Simulation summary

r2SCAN predicts that chromium in an interstitial position (Crᵢ) in V₂N (P-31m, No. 162) (remark: not checked against measurements) has a Cr defect formation energy (reference: elemental bulk Cr) of 4.80 eV.